Formula & Case & Method & Remark & Segregation energy referenced to the identical defect in bulk RuAl (negative values favor segregation) [eV] \\
\hline
diffusion of the pair of substitutional Cl and a vacancy on Ru sites along the coincidence interface of RuAl(110) with Ti-terminated TiN(111) & commensurate 13:21 interface supercell, rotated 11.3°, TiN strained 1.7%/-1.2% & RPBE & the same calculation in r2SCAN missed its lab check; an idealized interface & -2.03 \\
diffusion of the pair of substitutional Ag and a vacancy on Ru sites along the Σ5 (310)[001] symmetric tilt grain boundary in CsCl-type RuAl & - & r2SCAN & not checked against measurements & -1.02 \\